DFT results

According to G0W0 with spin-orbit coupling, pyrite-type ZnSe2 has a calculated VBM–CBM gap of 1.72 eV.
According to DFT-HSE06, Bi3SbTe2 (#15) has a calculated VBM–CBM gap of 0.00 eV.
At the DFT-HSE06 level, cesium silver zirconium telluride (CsAgZrTe3) (#63) shows a calculated VBM–CBM gap of 0.25 eV.
According to DFT-HSE06, wurtzite CdSe (P63mc) has a calculated VBM–CBM gap of 1.58 eV. As measured, CdSe (P63mc) has a band gap of 1.74 eV (hexagonal).
At the HSE06 with spin-orbit coupling level, barium cadmium antimonide (BaCdSb2) (#62) shows a calculated VBM–CBM gap of 0.11 eV.
At the DFT-r2SCAN level, YIrCd2 intermetallic (#63) shows a calculated VBM–CBM gap of 0.00 eV.
According to an optimally tuned hybrid with spin-orbit coupling, strontium aluminum oxide (Sr3Al2O6) (#155) has a calculated VBM–CBM gap of 6.77 eV. In experiments on Sr3Al2O6 (Pa-3), the band gap is 6.3 eV.
At the DFT-HSE06 level, β-Ca3N2 shows a calculated VBM–CBM gap of 1.72 eV. Experiment gives Ca3N2 (α, anti-bixbyite, Ia-3) a band gap of 1.55 eV.
According to r2SCAN+U, Ni5Se4O12Br2 (#2) has a calculated VBM–CBM gap of 3.27 eV.
According to r2SCAN+rVV10, InTeS (#14) has a calculated VBM–CBM gap of 0.11 eV.
At the DFT-HSE06 level, strontium magnesium chloride (SrMg2Cl6) (#162) shows a calculated VBM–CBM gap of 6.92 eV.
According to DFT-HSE06, GdKSiS4 (#11) has a calculated VBM–CBM gap of 3.51 eV.
According to DFT-HSE06, V16Ni4CdCu3O48 (#5) has a calculated VBM–CBM gap of 3.44 eV.
At the DD-RSH-CAM with spin-orbit coupling level, silver niobium oxide (AgNbO3) (#12) shows a calculated VBM–CBM gap of 4.17 eV. When AgNbO3 (phase not stated) is measured, the band gap is 2.7 eV.
According to an optimally tuned hybrid with spin-orbit coupling, potassium lead oxide (K2Pb2O3) (#199) has a calculated VBM–CBM gap of 2.09 eV.
According to DFT-HSE06, Sr5B4TeO14 (P4/mnc) has a calculated VBM–CBM gap of 4.83 eV.
According to r2SCANh, Ga3O7As (#160) has a calculated VBM–CBM gap of 4.47 eV.
At the DFT-r2SCAN level, Na3Au2Pb intermetallic (#42) shows a calculated VBM–CBM gap of 0.00 eV.
At the DFT-HSE06 level, cadmium zirconium nitride (CdZr6N4) (#63) shows a calculated VBM–CBM gap of 0.00 eV.
At the DFT-r2SCAN level, YMgAg intermetallic (#189) shows a calculated VBM–CBM gap of 0.00 eV.
At the DFT-r2SCAN level, LiPdIn2 intermetallic (#225) shows a calculated VBM–CBM gap of 0.00 eV.
According to DFT-HSE06, AlIn2AgSb2Te2 (#115) has a calculated VBM–CBM gap of 0.83 eV.
At the DFT-r2SCAN level, NaTi2Cl6 (P-31m) shows a calculated VBM–CBM gap of 0.49 eV.
According to DFT-r2SCAN, HoAu3 intermetallic (#59) (remark: 4f levels left out) has a calculated VBM–CBM gap of 0.00 eV.